Crystal & System & Functional & Remark & Single-atom adsorption strength relative to the gas-phase atom (higher = more strongly bound) [eV] \\
\hline
a single W adatom on Si(100)-(2×1), with one F on each dimer atom & including any reaction with the surface & DFT (PBEsol) & the same calculation in r2SCAN+rVV10 missed its lab check; it reacts with the surface, and a lower structure may well be missing & 5.23 \\
a single Au adatom on bare cubic TaN(100), distorted & unreacted with the surface & RPBE & the same calculation in r2SCAN+rVV10 missed its lab check; a soft, vacancy-free slab, unlike the real crystal & 2.34 \\